BaSrMgZn in No. 99
functional: r2SCAN
zz component of the Zn electric-field-gradient tensor in its principal axis system: 0.02 ×10²¹ V/m²